{"compound": "Li4PtCdPb2", "space_group": "P-4m2", "method": "r2SCAN", "minimum Li–Li interatomic distance [angstrom]": 2.77, "shortest Li–Pt distance [angstrom]": 2.77, "shortest Li–Pb distance [angstrom]": 2.82, "shortest Cd–Pb distance [angstrom]": 2.98}
{"compound": "Ir4 Mg1 Sc5", "space_group": "P4/mmm", "method": "r2SCAN", "DOS at EF with SOC [per eV per atom]": 0.37, "cohesive energy per atom with spin-orbit coupling (SOC) [eV atom⁻¹]": 5.64}